Simulation summary

LiInO2 (No. 141), (001) plane strained biaxially by -1% by DFT (PBEsol) -> unit-cell parameter a 4.296 Å, unit cell dimension c 9.431 Å, calculated density 5.868 g/cm^3, avg. NN distance rNN 2.154 Å, shortest bond length from In to its first coordination sphere 2.154 Å, longest In–neighbour distance in the first coordination sphere 2.193 Å; vs experiment: unstrained LiInO2 (tetragonal α-LiFeO2 structure, I41/amd): a = 4.3, c = 9.32 Å